## NaCu2VS4 in P-42m, -1.2% uniaxial strain along [110]
HSE06 results
average lateral strain: 0.350 %

## CrPt7 in I4/mmm, -1.5% uniaxial strain along [001]
r2SCAN results
average lateral strain: 0.577 %

## Ta₂Co in I4/mcm, -1.5% axial strain in the [110] direction
r2SCAN results
average lateral strain: 0.589 %

## CsInMo₂O₈ in P-3m1, -1.2% axial strain in the [11-20] direction
HSE06 results
average lateral strain: 0.491 %

## In₃Ga₄BSb₈ in P3m1, +2.4% axial strain in the [11-20] direction
r2SCAN results
average lateral strain: -0.580 %

## CdLaAu₂Zn₂ in P-3m1, +0.75% axial strain in the [11-20] direction
r2SCAN results
average lateral strain: -0.272 %

## Na₂MnSnSe₄ in I-4, -2.4% axial strain in the [001] direction
PBEsol results
average lateral strain: 0.729 %

## AgPtB in P-3m1, -1% axial strain in the [11-20] direction
r2SCAN results
average lateral strain: 0.920 %

## AgCu8 in P-31m, -0.5% uniaxial strain along [1-100]
r2SCAN results
average lateral strain: 0.161 %

## FeCo₃Al₂ in P4/mmm, -0.5% axial strain in the [001] direction
PBEsol results
average lateral strain: 0.167 %

## Hf₃Ti₂Se₉Te in P3m1, -1.5% axial strain in the [11-20] direction
r2SCAN+D3(BJ) results
average lateral strain: 0.290 %

## Ba₃Mg₂Cu₂As₄ in P-3m1, +1% axial strain in the [11-20] direction
HSE06 results
average lateral strain: -0.172 %